DFT results

Ir2Rh [P-3m1]; vdW-DF; average DOS within approximately ±0.2 eV of the Fermi level 1.168 states/eV per atom; Fermi-surface average of vF 5.576 10⁵ m/s
CaLaPd4Ga2 [P-6m2]; DFT-PBEsol; average DOS within approximately ±0.2 eV of the Fermi level 0.498 states/eV per atom; Hill-averaged shear modulus GH 34.02 GPa; Hill-averaged Young's modulus 89.40 GPa; stiffness matrix element C11 160.0 GPa; stiffness matrix element C12 79.60 GPa; stiffness matrix element C13 47.82 GPa
LaPdCuSn2 (010) surface [P21/m], 13.4-Å-thick slab; r²SCAN+SOC; average DOS within approximately ±0.2 eV of the Fermi level 0.527 states/eV per atom
HfRhAs (10-10) surface [P-62m], 5.7-Å-thick slab; DFT (r2SCAN); average DOS within approximately ±0.2 eV of the Fermi level 0.699 states/eV per atom
Hf5Bi4 (001) surface [I4/m], 5.7-Å-thick slab; hybrid DFT (HSE06); average DOS within approximately ±0.2 eV of the Fermi level 0.489 states/eV per atom
Y4InSe3 (100) surface [I4/mmm], 8.7-Å-thick slab; hybrid DFT (HSE06) (remark: doubtful); average DOS within approximately ±0.2 eV of the Fermi level 0.277 states/eV per atom
Ta3Nb4Mn [P4/mmm]; DFT-PBEsol; average DOS within approximately ±0.2 eV of the Fermi level 1.030 states/eV per atom
AgCu2Sn4, (10-11)-oriented film, ~7 Å thick, indexed on the ordered crystal's axes; optPBE-vdW; average DOS within approximately ±0.2 eV of the Fermi level 0.433 states/eV per atom
Sr5Ca2 [C2/m], (010) surface, 8.7 Å film; hybrid DFT (HSE06); average DOS within approximately ±0.2 eV of the Fermi level 1.002 states/eV per atom
Pd4AuSn (110) surface [C2/m], 14.2-Å-thick slab; r²SCAN+D3(BJ)-ATM; average DOS within approximately ±0.2 eV of the Fermi level 0.417 states/eV per atom
Fe2Co2Pd (101) surface [I4/mmm], 10.9-Å-thick slab; optB88-vdW; average DOS within approximately ±0.2 eV of the Fermi level 0.852 states/eV per atom; spin polarization near EF -52.02 %; maximum atom-resolved spin moment 3.094 μB
Ca2Pd6Sb [C2/m], (001) surface, 12.1 Å film; DFT (LDA); average DOS within approximately ±0.2 eV of the Fermi level 0.446 states/eV per atom
RhPtNi2 (100) surface [I-4m2], 3.6-Å-thick slab; optB88-vdW; average DOS within approximately ±0.2 eV of the Fermi level 1.834 states/eV per atom; maximum atom-resolved spin moment 0.816 μB
MgZr3Co2 [P4/mmm], (110) surface, 8.6 Å film; DFT (LDA); average DOS within approximately ±0.2 eV of the Fermi level 1.060 states/eV per atom; maximum atom-resolved spin moment 0.001 μB
W2Si (010) surface [Fddd], 4.2-Å-thick slab; N12; average DOS within approximately ±0.2 eV of the Fermi level 0.692 states/eV per atom
Ti3AgS6 (11-20) surface [R-3], 8.8-Å-thick slab; BEEF-vdW; average DOS within approximately ±0.2 eV of the Fermi level 0.452 states/eV per atom
IrCoPtAl (110) surface [P4mm], 3.9-Å-thick slab; SCAN+rVV10; average DOS within approximately ±0.2 eV of the Fermi level 0.823 states/eV per atom; maximum atom-resolved spin moment 2.036 μB
Nb4B2SnS (11-20) surface [P-6m2], 6.6-Å-thick slab; DFT-PBEsol; average DOS within approximately ±0.2 eV of the Fermi level 0.710 states/eV per atom
Bi3SeS3 (010) surface [P21/m], 5.7-Å-thick slab; rev-vdW-DF2; average DOS within approximately ±0.2 eV of the Fermi level 0.334 states/eV per atom
ZrWMoN2 (010) surface [Cc], 10.4-Å-thick slab; DFT (r2SCAN); average DOS within approximately ±0.2 eV of the Fermi level 0.426 states/eV per atom
NbPt4Pd2, (110)-oriented film, thickness t ≈ 11 Å (ordered-cell indices), Zn substitution at the outermost Pd sites; DFT (r2SCAN); average DOS within approximately ±0.2 eV of the Fermi level 0.587 states/eV per atom
Si4C (110) surface [I41/amd], 9.9-Å-thick slab; r²SCAN+D3(BJ)-ATM; average DOS within approximately ±0.2 eV of the Fermi level 0.199 states/eV per atom
MgTiIrPt [I-4m2]; DFT-PBEsol; average DOS within approximately ±0.2 eV of the Fermi level 0.294 states/eV per atom; Fermi-surface average of vF 6.319 10⁵ m/s; Hill-averaged shear modulus GH 92.56 GPa; Hill-averaged Young's modulus 240.2 GPa; stiffness matrix element C11 283.7 GPa; stiffness matrix element C12 152.2 GPa
HfVSe3Te [Cm]; r²SCAN+D3(BJ); average DOS within approximately ±0.2 eV of the Fermi level 0.388 states/eV per atom; spin polarization near EF 61.22 %; maximum atom-resolved spin moment 1.628 μB